{"compound": "Pd4Au4Bi", "space_group": "I4/mmm", "system": "(100) surface, 8.7 Å film", "method": "r2SCAN+SOC", "density of electronic states g(E) within roughly 0.2 eV on either side of the Fermi level [states/eV per atom]": 0.529}
{"compound": "AgSn2TeSe3", "space_group": "R-3m", "method": "HSE12s", "density of electronic states g(E) within roughly 0.4 eV on either side of the Fermi level [states/eV per atom]": 0.360}
{"compound": "ZnPS3", "space_group": "P-1", "system": "ultrathin sheet, 1 monolayer", "method": "HSE06+D3", "cleaving energy [J/m2]": 0.21}
{"compound": "CsAuNH3", "space_group": "C2/c", "method": "HSE06", "calculated largest spacing between adjacent energy levels near the Fermi level [eV]": 0.801, "calculated energy gap between occupied and unoccupied states [eV]": 0.801}
{"compound": "ordered Cs0.4Li0.6Br (0 1 0) surface", "space_group": "C2/m", "system": "4.3 Å slab", "method": "PBEsol+D3(BJ)", "ionisation energy [eV]": 6.50}
{"compound": "ScBiO4", "space_group": "Cmmm", "system": "Hf substitutional on Sc, 1-in-4 replacement", "method": "PBEsol", "energy of substitution [eV]": -1.34}
{"compound": "BaIrNiCu", "space_group": "R3m", "system": "Ag substitutional on Ir, 1-in-8 replacement", "method": "r2SCAN", "energy of substitution [eV]": 0.47}
{"compound": "Mg6ZnIn2", "space_group": "P-62m", "system": "Al substituting for Mg (12-fold site), 1 in 18", "method": "PBEsol", "energy of substitution [eV]": 0.21}